Calculated properties

Q: What does LDA on r2SCAN+rVV10 geometries give for a free-standing (100) slab of antipolar orthorhombic (Pbca) HfO2 with 6 cation layers (indexed on a 10.0 × 5.2 × 5.0 Å cell, with 1 HCl taken up on each face per 26 Å² cell) (remark: not checked against measurements; the bare film is only metastable)?
A: The energy change from the bare film (per HCl taken up, negative if favorable) is -2.294 eV.